TiNb7 intermetallic (P4/mmm, tetragonal) | DFT (PBEsol) | theoretical electronic band gap: 0.00 eV [measured: Nb0.875Ti0.125 (alloy, Im-3m): band gap 0 eV (a metal, no gap)]
MgLaRhSi2 (I-4m2) | HSE06 hybrid DFT | DOS near EF (about ±0.2 eV): 0.288 states/eV per atom